Formula & Symmetry & Case & Theory & Calculated band gap [eV] \\
\hline
cubic perovskite F$_3$KMg & Pm-3m & on the lattice of RbMgF3 & GW (G0W0@PBEsol) & 11.0 \\
trigonal InN$_3$Y$_2$ & P-3m1 & - & r²SCAN0 & 3.4 \\